Within DFT (PBEsol), UGeSe (I4/mmm) is found to have a near-Fermi-level density of states (DOS, window half-width ≈ 0.2 eV) of 1.745 states/eV per atom, a spin polarization around the Fermi energy of 71.58 % and a largest atomic spin magnetic moment of 1.623 μ_B. When it is measured, the ordered moment is 0.3 μB (UGeTe type, for U).
Within DFT (r2SCAN), La6InGa (P-6m2) (pressure: 1 GPa) is found to have a near-Fermi-level density of states (DOS, window half-width ≈ 0.2 eV) of 1.151 states/eV per atom.
Within DFT (r2SCAN), Ca2La2Pd2CuAg (Cm) (pressure: 0.5 GPa) is found to have a near-Fermi-level density of states (DOS, window half-width ≈ 0.2 eV) of 0.665 states/eV per atom.
MgScIr4 (F-43m) (uniaxial [111] strain of +1%) was studied in DFT (r2SCAN), where its near-Fermi-level density of states (DOS, window half-width ≈ 0.2 eV) equals 0.850 states/eV per atom, its total energy per atom referenced to zero strain equals 1.450 meV atom⁻¹ and its uniaxial tensile stress (negative in compression) equals 2.813 GPa.
In4BiS3 (I4/mmm) was studied in hybrid DFT (HSE06), where its near-Fermi-level density of states (DOS, window half-width ≈ 0.2 eV) equals 0.307 states/eV per atom.
WTa2Si2C5 (R3m) was studied in SG4, where its near-Fermi-level density of states (DOS, window half-width ≈ 0.2 eV) equals 0.386 states/eV per atom.
ZrTa2C3 (I4/mmm) (+2.4% [100] uniaxial strain, lateral dimensions fixed) was studied in DFT (PBEsol), where its near-Fermi-level density of states (DOS, window half-width ≈ 0.2 eV) equals 0.305 states/eV per atom, its total energy per atom referenced to zero strain equals 10.84 meV atom⁻¹ and its uniaxial tensile stress (negative in compression) equals 12.33 GPa.
Within WC, Nb5Pb (Cmmm) (strained +3.6% in shear between [001] and [100]) is found to have a near-Fermi-level density of states (DOS, window half-width ≈ 0.2 eV) of 0.868 states/eV per atom.